First-principles data

An O atom (bonded to 4 In; 3.83 Å from the defect) at interstitial H (charge -1; as H on metal; nearest metals In at 1.8 Å, In at 2.0 Å, In at 2.2 Å, In at 3.0 Å and In at 3.4 Å) in amorphous form of In2O3 was studied in r2SCAN meta-GGA (remark: such values missed their lab check; a learned potential made the glass; usually not the lowest form at this charge; includes a lasting rearrangement of the glass), where its C_Q (e²qQ/h) of ¹⁷O equals -2.31 MHz and its electric-field-gradient (EFG) asymmetry η equals 0.09.

Within transition-state theory with Eckart tunneling on r2SCAN-D4//ωB97X-D3(BJ), the gas-phase reaction Si(OCH3)3(CH2CH2CH3) + C6H5OH → Si(OCH3)2(OC6H5)(CH2CH2CH3) + CH3OH (second reactant: a molecular model of a phenolic hydroxyl; surface modeled: an oxidised carbon mask, or a resist) (remark: not checked against measurements) is found to have a log₁₀ of the second-order rate constant (cm³ molecule⁻¹ s⁻¹) in the infinite-pressure limit at 100 °C of -28.4, a log₁₀ of the second-order rate constant (cm³ molecule⁻¹ s⁻¹) in the infinite-pressure limit at 200 °C of -26.0, a log₁₀ of the second-order rate constant (cm³ molecule⁻¹ s⁻¹) in the infinite-pressure limit at 300 °C of -24.3 and a log₁₀ of the second-order rate constant (cm³ molecule⁻¹ s⁻¹) in the infinite-pressure limit at 400 °C of -23.2.

Within r2SCAN+rVV10//rev-vdW-DF2, SiClI2(ads) → SiClI(ads) + I(ads) on NiSi(111) with mixed Ni/Si termination (remark: not checked against measurements; the surface itself rearranges; a bond is so stretched that an adsorbate may be little more than its pieces) is found to have a ΔE_r (each adsorbed species calculated separately) of -1.05 eV.

Within transition-state theory on rev-vdW-DF2//r2SCAN+rVV10, the reaction CH3* + H* → CH4(g) (recombinative desorption) at facing atoms of two dimer rows (Si-CH3 and Si-H) on otherwise unpassivated Si(001)-(2×1) (in-plane supercell area 2.36 nm²) (remark: r2SCAN+rVV10 missed its lab check on barriers; a bare dimer is flat rather than buckled in some state; a state with two lone dangling bonds may have a lower, spin-polarized form) is found to have a log10 of k in 1/s for the activated step at a temperature of 400 °C of -5.9, a log10 of k in 1/s for the activated step at a temperature of 600 °C of -1.5, a log10 of k in 1/s for the activated step at a temperature of 800 °C of 1.3 and a log10 of k in 1/s for the activated step at a temperature of 1000 °C of 3.2.

Within rev-vdW-DF2//r2SCAN+rVV10, the reaction aniline → C6H6N* + H* (by C-H scission, on the surface's metal atoms) on bare TiN(100) (1.16 nm² cell) (remark: not checked against measurements) is found to have an E(adsorbed products) − E(separated reactants), with the surface annealed of -0.16 eV.

Within ωB97M(2)//PBE0-D3(BJ), the gas-phase reaction ZnMe(NEt2) → ZnHMe + EtN=CHMe (remark: not checked against measurements) is found to have a ΔH_rxn at 298 K of 98.7 kJ/mol.

Within scalar-relativistic r2SCAN, the Ge + Cs system (two neutral atoms in free space) (stationary Cs atom bombarded by Ge at the stated lab energy, classical treatment, repulsive wall only, lowest state found) (remark: not checked against measurements) is found to have a −(1/N)(dE/dx)_n at E = 155 eV of 362 eV Å², a −(1/N)(dE/dx)_n at E = 464 eV of 661 eV Å², a −(1/N)(dE/dx)_n at E = 1546 eV of 1210 eV Å² and a −(1/N)(dE/dx)_n at E = 4639 eV of 1900 eV Å².

polar orthorhombic (Pca21) HfO2 with La on 6.25% of the cation sites and compensating vacancies on 1.56% of the O sites ((111) film at +1% biaxial strain, one quasi-random Hf30La2O63 cell, single domain, axis 1 the long one and 3 along the polarization as counted from fluorite) was studied in r2SCAN meta-GGA (remark: not checked against measurements), where its elastic constant C11 equals 298 GPa, its elastic constant C22 equals 365 GPa, its elastic constant C33 equals 369 GPa, its elastic constant C23 equals 117 GPa, its elastic constant C13 equals 84 GPa and its elastic constant C12 equals 110 GPa.

the reaction MoCp2* + O* → Mo(cyclo[CCHCHCHCH])(Cp)* + OH* on Mo(110) was studied in harmonic transition-state theory on rev-vdW-DF2 (remark: this method missed its lab check on barriers), where its log10 of the site-normalized forward rate constant in s⁻¹ at unit coverages, 200 °C equals -2.0, its log10 of the site-normalized forward rate constant in s⁻¹ at unit coverages, 300 °C equals 0.6, its log10 of the site-normalized forward rate constant in s⁻¹ at unit coverages, 400 °C equals 2.5 and its lg(k_rev/s⁻¹) at 300 °C, site-normalised, unit coverages equals 5.0.

gaseous InMe2(OtBu) (name: (tert-butoxo)dimethylindium) was studied in ωB97X-D3(BJ), where its r(In-C) (center to ligand) equals 2.130 Å, its In–O separation equals 2.000 Å, its angle between two In–C bonds equals 134 °, its smallest C–In–O bond angle equals 106 ° and its widest angle at indium between In–C and In–O bonds equals 120 °.

Within PBE0-D3(BJ)//ωB97X-D3(BJ), the gas-phase dissociative ionization e⁻ + WEtCl5 → WEtCl4⁺ + Cl + 2 e⁻ (remark: not checked against measurements) is found to have a 0 K thermochemical threshold energy of 9.97 eV.

The reaction N-H* + Hf(OtBu)4 → N-Hf(OtBu)3* + tBuOH (Hf(OtBu)4 = tetrakis(tert-butoxo)hafnium) on β-Si3N4(0001) with 6.0 OH and 6.0 NH per nm² (1.50 nm² cell) was studied in HSE06-D3(BJ)//r2SCAN+rVV10 (remark: not checked against measurements; the slab has a lower form), where its ΔE_r for non-interacting reactants going to non-interacting products equals -0.39 eV.